At the r2SCAN+rVV10 level, a surface Si atom (bonded to 2 Si and 3 Ti, and to S of the adsorbate; 0.1 Å below the adsorbate-free surface's top heavy atom) beside reacted SF4 (split into S (on Si and Ti), 3 × F (on Ti) and F (on Si and Ti)) on bare TiSi2 (001) substrate (C54 phase) (0.64 nm⁻² coverage) (remark: the thin slab distorts; the surface is metastable, as it has a lower form; other products may be lower) shows a shortest bond length Si-Si of 2.40 Å, a longest bond length Si-Si of 2.45 Å, a shortest bond length Si-Ti of 2.53 Å, a longest bond length Si-Ti of 2.63 Å and a bond length Si-S (to the adsorbate) of 2.23 Å. According to r2SCAN+rVV10, a surface Si atom (bonded to 4 Si; 2.1 Å below the adsorbate-free surface's top heavy atom; one of 2 alike) beside reacted HF (split into F (on Si) and H (on Si)) on bare Si(111), with adatoms and rest atoms (2×2) (coverage 0.65 per nm²) (remark: the real surface's full reconstruction is left out; other products may be lower) has a shortest bond length Si-Si of 2.31 Å and a longest bond length Si-Si of 2.40 Å.